Computed values

We ran DFT-r2SCAN on La4Al (C2/m) and found that its plasma frequency ω_p is 2.32 eV, its rms band velocity at the Fermi level is 2.85 ×10⁵ m/s, its product of resistivity and mean free path is 28.1 ×10⁻¹⁶ Ω m², its lowest Drude plasma frequency is 2.03 eV, its largest intraband plasma frequency is 2.69 eV and its ρ × λ (best axis) is 22.3 ×10⁻¹⁶ Ω m². When BaAg2PdF6 (C2/m) is calculated with DFT-r2SCAN, the minimum palladium–fluorine bond distance d_min is 1.98 angstrom, the minimum silver–fluorine bond distance d_min is 2.38 angstrom and the minimum barium–fluorine bond distance d_min is 2.69 angstrom. When Ti2MnPtC (P4/mmm) is calculated with DFT-r2SCAN, the unscreened Drude plasma frequency ħω_p is 3.37 eV, the lowest principal unscreened plasma frequency is 1.67 eV, the position of the lowest plasmon resonance is 11.14 eV, the solar absorptance α_s (opaque) is 47 %, the VLT (10 nm film) is 24 % and the spectral width of the hyperbolic regime is 0.03 eV. We ran DFT-r2SCAN on Sr2Pd3 (Immm) and found that its mean atoms-in-molecules (AIM) charge on Sr is 1.33 e and its mean atoms-in-molecules (AIM) charge on Pd is -0.88 e.